Calculated properties

compound	space group	system	theory	result
NaAg2CuI4	P-42m	-	PBE	volume per atom 36 Å^3/atom
(11-20)-oriented HgCdSTe surface	P3m1	6.6 Å thick layer	HSE06	calculated energy gap 2.2 eV